formula; symmetry; system; theory; remark; result
HgGeSe2; No. 31; -; GGA-PBE; "doubtful: it relaxed to a cell whose proportions differ from the given one's by over 8%; without LO-TO splitting"; highest-frequency Γ mode without LO–TO splitting 251 cm⁻¹
orthorhombic PtSi; -; (001) facet, film thickness 15.0 Å; GGA-PBEsol; doubtful: it includes the strain energy of another functional's geometry; surface energy γ 1.75 J/m2
ordered In0.5Ga0.5S; No. 186; -; optB88-vdW; -; mh* (harmonic average over directions) 0.337 m_0
Ga3SbAs2; No. 156; -; optB88-vdW; -; calculated energy band gap 0.00 eV
SrCaSn2O6; No. 225; -; WC; -; calculated energy band gap 1.05 eV
SrSi2; R-3m; neutral Sr vacancy, 36-atom cell, Si-rich; GGA-PBEsol; -; formation energy 1.41 eV
V3Si4As2; No. 21; (001) facet, film thickness 12.9 Å; LDA; -; electronic density of states near the Fermi level (within about 0.2 eV) 0.589 states/eV per atom
TiWGe2Si2; F222; -; PET-OMat-S (machine-learned potential); -; "Voigt–Reuss–Hill shear modulus 112.7 GPa; isotropic Young's modulus in the Voigt–Reuss–Hill (VRH) scheme 276.2 GPa; Poisson's ratio from the Hill-averaged bulk and shear moduli 0.226; vL (polycrystal) 6.248 km s⁻¹; transverse acoustic velocity vT in polycrystalline form 3.720 km s⁻¹; θD from elastic constants 500.3 K"